DFT results

Electrons in orthorhombic BaCaMgSb2 (Cmc2_1, no. 36) was studied in r2SCAN with spin–orbit coupling (remark: The undoped crystal's own electrons and holes change the coefficient by 10 μV/K or more up to 10¹⁸ per cm³ at 600 K and up to 10¹⁹ at 900 K, and the second set's often at heavier doping and lower temperature too. Those values hang on the gap, and on giving electrons and holes the same relaxation time. r2SCAN usually makes a gap too narrow. HSE06 gives these bands a gap of 0.64 eV), where its thermopower S with 1e+18 carriers/cm³ at 600 K equals -447 μV K⁻¹, its thermopower S with 1e+19 carriers/cm³ at 600 K equals -280 μV K⁻¹ and its thermopower S with 1e+20 carriers/cm³ at 600 K equals -114 μV K⁻¹.

Electrons in tetragonal dicopper antimonide (P4/nmm, no. 129) was studied in r2SCAN with spin–orbit coupling (remark: The undoped crystal's own electrons and holes change the coefficient by 10 μV/K or more up to 10²¹ per cm³ at 300 K, up to 10²¹ at 600 K and up to 10²¹ at 900 K, and the second set's often at heavier doping and lower temperature too. Those values, of which some even have their sign reversed, hang on the overlap, and on giving electrons and holes the same relaxation time. r2SCAN can close a real gap), where its thermopower S with 1e+18 carriers/cm³ at 600 K equals 3 μV K⁻¹, its thermopower S with 1e+19 carriers/cm³ at 600 K equals 3 μV K⁻¹, its thermopower S with 1e+20 carriers/cm³ at 600 K equals 3 μV K⁻¹ and its thermopower S with 1e+21 carriers/cm³ at 600 K equals 4 μV K⁻¹.

Within HSE06 with spin–orbit coupling, holes in monoclinic CaV2O2F8 (C2/m, no. 12) is found to have a thermopower S with 1e+18 carriers/cm³ at 600 K of 817 μV K⁻¹, a thermopower S with 1e+19 carriers/cm³ at 600 K of 619 μV K⁻¹, a thermopower S with 1e+20 carriers/cm³ at 600 K of 421 μV K⁻¹ and a thermopower S with 1e+21 carriers/cm³ at 600 K of 224 μV K⁻¹.

Within HSE06 with spin–orbit coupling, electrons in chalcopyrite CdSiAs2 (I-42d) is found to have a thermopower S with 1e+18 carriers/cm³ at 600 K of -286 μV K⁻¹, a thermopower S with 1e+19 carriers/cm³ at 600 K of -131 μV K⁻¹ and a thermopower S with 1e+20 carriers/cm³ at 600 K of -121 μV K⁻¹.

Electrons in orthorhombic indium sesquiselenide (Imm2, no. 44) was studied in HSE06 with spin–orbit coupling, where its thermopower S with 1e+18 carriers/cm³ at 600 K equals -339 μV K⁻¹, its thermopower S with 1e+19 carriers/cm³ at 600 K equals -159 μV K⁻¹ and its thermopower S with 1e+20 carriers/cm³ at 600 K equals -50 μV K⁻¹.

Holes in monoclinic Ag2IF·H2O (P2_1, no. 4) was studied in HSE06 with spin–orbit coupling, where its thermopower S with 1e+18 carriers/cm³ at 600 K equals 613 μV K⁻¹, its thermopower S with 1e+19 carriers/cm³ at 600 K equals 415 μV K⁻¹, its thermopower S with 1e+20 carriers/cm³ at 600 K equals 222 μV K⁻¹ and its thermopower S with 1e+21 carriers/cm³ at 600 K equals 60 μV K⁻¹.

Within r2SCAN with spin–orbit coupling, electrons in gallium monophosphide is found to have a thermopower S with 1e+18 carriers/cm³ at 600 K of -624 μV K⁻¹, a thermopower S with 1e+19 carriers/cm³ at 600 K of -426 μV K⁻¹, a thermopower S with 1e+20 carriers/cm³ at 600 K of -237 μV K⁻¹ and a thermopower S with 1e+21 carriers/cm³ at 600 K of -105 μV K⁻¹.

Within r2SCAN with spin–orbit coupling, electrons in SrTi(AsO4)2 (C2/m) is found to have a thermopower S with 1e+18 carriers/cm³ at 600 K of -672 μV K⁻¹, a thermopower S with 1e+19 carriers/cm³ at 600 K of -474 μV K⁻¹, a thermopower S with 1e+20 carriers/cm³ at 600 K of -276 μV K⁻¹ and a thermopower S with 1e+21 carriers/cm³ at 600 K of -94 μV K⁻¹.